Simulation summary

Within ωB97M-V/SMD//B3LYP-D4, the aqueous cleavage of the Y-O bond of Y(OH)F(H2O)-OY(OH)2(H2O) (a cluster model of Y2O3) by HCl (3 further explicit waters, etchant at 1 mol/L, its parts already together, a path on which the metal first binds the new group) (remark: this method missed its lab check; includes the metal's uptake of water; the metal may hold too few waters; forms with a further bridge, which can be much lower, were left out) is found to have a free energy of the pre-reaction complex with respect to the isolated reactants at 25 °C of -120.3 kJ/mol, a free energy of the Y–Cl bond-forming transition state TS1 relative to the isolated reactants at 25 °C of -106.7 kJ/mol, a G_rel of the intermediate after coordination of a new non-water ligand to the metal and before bond cleavage (25 °C, reference: separated reactants) of -141.1 kJ/mol, a G(TS2) − G(separated reactants) for the Y–O bond-breaking step at 25 °C of -90.5 kJ/mol and a G(product complex) − G(separated reactants) at 25 °C of -97.4 kJ/mol.

Within optB88-vdW//r²SCAN+rVV10, the reaction N-H* + IiPr → N* and (IiPr·H)* (IiPr = 1,3-diisopropylimidazol-2-ylidene) on amorphous Si3N4 surface with 4.3 NH2 nm⁻² and 4.3 NH nm⁻² (2.33 nm² supercell) (remark: r2SCAN+rVV10 missed its lab check on barriers; its edge-sharing tetrahedra may be unusually reactive; one patch of a glass that a learned potential made; the slab has a lower form) is found to have a reaction barrier from the adsorbed state of 0.48 eV and a transition-state energy relative to the separated reactants of -0.80 eV.

Within HSE06 (relaxed in HSE06), F on O's site in amorphous In-Ga oxide (In:Ga = 1:5) (at an O site originally bonded to Ga at 1.84 Å, Ga at 1.84 Å, Ga at 1.92 Å) (remark: a learned potential made the glass; not checked against measurements; one site in one model) is found to have an E_c − ε(+/-) of -0.16 eV.

one additional C atom incorporated in an amorphous Ta2N matrix (in one cell, at the most stable site, with nearby atoms Ta 2.24, Ta 2.28, Ta 2.31, Ta 2.37, Ta 2.40, Ta 2.41, Ta 2.54 Å away, without zero-point energy) was studied in r2SCAN meta-GGA (remark: not checked against measurements; a learned potential made the glass), where its solution energy at the most stable site (per atom, from diamond) equals -1.13 eV.

Within r2SCAN meta-GGA, an O atom (bonded to 3 Ga; 3.08 Å from the defect) at an O vacancy (charge 0; the missing O was bonded to 1 In, 1 Ga and 1 Zn; nearest metals Zn at 1.7 Å, In at 2.0 Å, Ga at 2.6 Å, Zn at 3.2 Å and Ga at 3.6 Å) in amorphous InGaZnO_x (In/Ga/Zn molar ratio 1/3/2) (remark: such values missed their lab check; a learned potential made the glass) is found to have a ¹⁷O C_Q of 5.52 MHz and a η (EFG) of 0.22.

N on the O site next to a missing O atom (N(O)–V(O)) in A-La2O3 (ground-state configuration in each charge state) was studied in r2SCAN meta-GGA (remark: not checked against measurements), where its relaxation volume in charge state 0 equals 5.8 Å3.

dissociative ionization of gaseous LuF3 into LuF2 + F⁺ + 2 e⁻ by electron impact was studied in PBE0-D3(BJ)//ωB97X-D3(BJ) (remark: not checked against measurements), where its thermochemical threshold at 0 K equals 23.69 eV.

Within rev-vdW-DF2, the reaction CH2NH* → CH2N* + H* on Si-terminated NbSi2(10-12) (remark: the surface itself rearranges) is found to have a d(N–H) at the transition state for the bond being cleaved of 1.46 angstrom, a magnitude of the imaginary frequency at the transition state in the rigid-slab approximation of 1318 cm-1, a Q_ads^TS (Bader, net) of -1.30 e and a ZPE correction to E_a,fwd of -0.19 eV.